Compound & Symmetry & System & Functional & Remark & Result \\
\hline
LaSi2 & I41/amd & interstitial N next to a vacancy of La & DFT-PBEsol & not checked against measurements & defect formation energy relative to the lowest-energy N site at the La-rich limit where a native defect becomes spontaneous 3.45 eV; defect formation energy relative to the lowest-energy N site at the Si-rich limit where a native defect becomes spontaneous 0.06 eV; ΔE_f relative to the most stable N site (midpoint chemical potentials) 1.52 eV \\
Pd2Al3 & P-3m1 & nitrogen displaced off-center from the palladium lattice site & DFT-r2SCAN & not checked against measurements; a lower pair with a displaced host atom isn't counted & defect formation energy relative to the lowest-energy N site at the Pd-rich limit where a native defect becomes spontaneous 0.36 eV \\